According to SCAN, MgZnHgTe3 (space group No. 44) (-2% biaxial strain in the (001) plane) has a hole mass (harmonic mean over directions) of 0.200 m_e.

At the mBJ level, Rb2MgZnH6 (space group No. 225) shows a theoretical band gap of 2.57 eV.

According to GFN1-xTB (tight binding), AlB5As6 (space group Amm2) has a volume of 17.4 Å³ per atom.

At the DFT (PBEsol) level, barium aluminum tantalate (Ba2AlTaO6) (space group No. 123) (-2% biaxial strain in the (001) plane) (remark: doubtful) shows a hole mass (harmonic mean over directions) of 1.380 m_e.

According to DFT (r2SCAN), SrLuCuS3 (space group No. 63) (+1.5% biaxial strain in the (001) plane) has an energy relative to the unstrained cell of 3.762 meV/atom and a mean in-plane stress, positive in tension of 2.071 GPa.

At the LAK level, PbZn4Se5 (space group No. 160) shows a hole mass (harmonic mean over directions) of 0.495 m_e.

At the DFT (r2SCAN) level, Ba3SrMo4O16 (space group No. 1) shows a volume of 16.2 Å³ per atom.

According to PBE+D3(BJ), a two-dimensional crystal of Mo2Ta2Se3Te5 (on the lattice of Mo2V2Se3Te5) has a theoretical band gap of 0.00 eV.

At the PET-OMat-S (machine-learned potential) level, KRbCd2F6 (space group No. 225) shows a bulk modulus of 55 GPa.

According to hybrid DFT (HSE06), BaCaTi2O6 (space group No. 225) has a theoretical smallest direct gap of 3.339 eV.

At the DFT (LDA) level, TiNbRu2 (space group No. 225) shows a mean Fermi velocity of 3.248 10⁵ m/s.

At the vdW-DF-cx level, ordered MoS1.5Se0.5 (space group No. 156) (-3% uniaxial strain along [0001]) shows a mean electron mass of 0.58 electron masses.